{"compound": "Ir2 La1 Mg3", "space_group": "#12", "method": "r2SCAN", "colour CIELAB (L*)": 80, "colour CIELAB (a*)": 2, "colour CIELAB (b*)": 2, "colour CIELAB (C*)": 3}
{"compound": "Bi1 Pt5 Zn1", "space_group": "#123", "method": "r2SCAN", "colour CIELAB (L*)": 86, "colour CIELAB (a*)": -1, "colour CIELAB (b*)": 2, "colour CIELAB (C*)": 2}
{"compound": "Ga2 Nb1 Rh5 Y2", "space_group": "#127", "method": "r2SCAN", "colour CIELAB (L*)": 76, "colour CIELAB (a*)": 2, "colour CIELAB (b*)": 3, "colour CIELAB (C*)": 4}
{"compound": "Al2 Ga2 In1", "space_group": "#12", "method": "r2SCAN", "colour CIELAB (L*)": 91, "colour CIELAB (a*)": 0.00, "colour CIELAB (b*)": -1, "colour CIELAB (C*)": 1}
{"compound": "Y4SbAs2Se", "space_group": "P2/m", "method": "r²SCAN+rVV10", "colour CIELAB (L*)": 63, "colour CIELAB (a*)": -1, "colour CIELAB (b*)": -3, "colour CIELAB (C*)": 3}
{"compound": "Zr3Ir2Zn", "space_group": "Pmma", "method": "r2SCAN", "colour CIELAB (L*)": 80, "colour CIELAB (a*)": -1, "colour CIELAB (b*)": 6, "colour CIELAB (C*)": 6}
{"compound": "Zr2NiPd3Al2", "space_group": "P3m1", "method": "r2SCAN", "colour CIELAB (L*)": 73, "colour CIELAB (a*)": -3, "colour CIELAB (b*)": -5, "colour CIELAB (C*)": 6}
{"compound": "NbO-type molybdenum mononitride", "method": "r2SCAN", "colour CIELAB (L*)": 77, "colour CIELAB (a*)": 7, "colour CIELAB (b*)": -4, "colour CIELAB (C*)": 8}
{"compound": "SrCaInSn", "space_group": "F-43m", "method": "r2SCAN", "colour CIELAB (L*)": 80, "colour CIELAB (a*)": 4, "colour CIELAB (b*)": 9, "colour CIELAB (C*)": 10}
{"compound": "Ti6Sb2S", "space_group": "P-62m", "method": "r2SCAN", "colour CIELAB (L*)": 78, "colour CIELAB (a*)": 6, "colour CIELAB (b*)": 5, "colour CIELAB (C*)": 8}
{"compound": "Ag8 Ga1 Mg2", "space_group": "#12", "method": "r2SCAN", "colour CIELAB (L*)": 90, "colour CIELAB (a*)": 4, "colour CIELAB (b*)": 6, "colour CIELAB (C*)": 7}
{"compound": "Cu2 Zn15 Zr2", "space_group": "#166", "method": "r2SCAN", "colour CIELAB (L*)": 76, "colour CIELAB (a*)": 3, "colour CIELAB (b*)": 1, "colour CIELAB (C*)": 3}
{"compound": "Mg1 Ni1 Rh1 Sc1", "space_group": "#99", "method": "r2SCAN", "colour CIELAB (L*)": 77, "colour CIELAB (a*)": 4, "colour CIELAB (b*)": 14, "colour CIELAB (C*)": 15}
{"compound": "La1 Pd2 Sr1", "space_group": "#11", "method": "r2SCAN", "colour CIELAB (L*)": 74, "colour CIELAB (a*)": 1, "colour CIELAB (b*)": 4, "colour CIELAB (C*)": 4}
{"compound": "Cu2 Ga2 Sc1 Y1", "space_group": "#164", "method": "r2SCAN", "colour CIELAB (L*)": 75, "colour CIELAB (a*)": 5, "colour CIELAB (b*)": 10, "colour CIELAB (C*)": 12}
{"compound": "Mg3 Pd2 Sc1", "space_group": "#227", "method": "r2SCAN", "colour CIELAB (L*)": 83, "colour CIELAB (a*)": -1, "colour CIELAB (b*)": 3, "colour CIELAB (C*)": 3}